Computed values

When Ca2AgAu (Pmc21) is calculated with DFT (r2SCAN), the Ag 4d electron count per atom (filled states) is 9.9, the normalized first moment of the occupied Ag 4d projected density of states about EF is -5.20 eV, the Au 5d electron count per atom (filled states) is 9.9 and the normalized first moment of the occupied Au 5d projected density of states about EF is -4.74 eV. When Zr₄AlGe (No. 97) is calculated with DFT (r2SCAN), the Zr 4d electron count per atom (filled states) is 3.1, the normalized first moment of the occupied Zr 4d projected density of states about EF is -1.18 eV, the Al 3p electron count per atom (filled states) is 2.3, the normalized first moment of the occupied Al 3p projected density of states about EF is -2.05 eV, the Ge 4s electron count per atom (filled states) is 1.3 and the normalized first moment of the occupied Ge 4s projected density of states about EF is -8.81 eV. We ran DFT (r2SCAN) on filled skutterudite NaFe₄Sb₁₂ and found that its Fe 3d electron count per atom (filled states) is 7.0, its normalized first moment of the occupied Fe 3d projected density of states about EF is -1.91 eV, its Sb 5s electron count per atom (filled states) is 1.7, its normalized first moment of the occupied Sb 5s projected density of states about EF is -9.32 eV, its Sb 5p electron count per atom (filled states) is 3.4 and its normalized first moment of the occupied Sb 5p projected density of states about EF is -3.08 eV. When La2IrGa2 (C2/m) is calculated with DFT (r2SCAN), the Ga 4s electron count per atom (filled states) is 1.2, the normalized first moment of the occupied Ga 4s projected density of states about EF is -6.31 eV, the Ga 4p electron count per atom (filled states) is 2.1 and the normalized first moment of the occupied Ga 4p projected density of states about EF is -2.06 eV. We ran r2SCAN+U on AcCrO₄ (No. 141) and found that its O 2p electron count per atom (filled states) is 4.7 and its VBM-referenced center of mass of the occupied O 2p partial DOS is -3.91 eV. We ran r2SCAN+rVV10 on BaAgSn₂S₆ (No. 15) and found that its Sn 5p electron count per atom (filled states) is 1.9, its S 3p electron count per atom (filled states) is 4.8 and its normalized first moment of the occupied S 3p projected density of states about EF is -2.61 eV. When BaCu₂S₂ (No. 164) is calculated with DFT (r2SCAN), the Ba 5p electron count per atom (filled states) is 6.0, the VBM-referenced center of mass of the occupied Ba 5p partial DOS is -13.32 eV, the Cu 3d electron count per atom (filled states) is 9.8, the VBM-referenced center of mass of the occupied Cu 3d partial DOS is -1.99 eV, the S 3p electron count per atom (filled states) is 5.2 and the VBM-referenced center of mass of the occupied S 3p partial DOS is -3.88 eV. When LaMgAg₄Zn₂ (No. 166) is calculated with DFT (r2SCAN), the La 5d electron count per atom (filled states) is 2.4, the normalized first moment of the occupied La 5d projected density of states about EF is -1.78 eV, the La 4f electron count per atom (filled states) is 0.1, the normalized first moment of the occupied La 4f projected density of states about EF is -1.82 eV, the Ag 4d electron count per atom (filled states) is 9.8 and the normalized first moment of the occupied Ag 4d projected density of states about EF is -5.25 eV.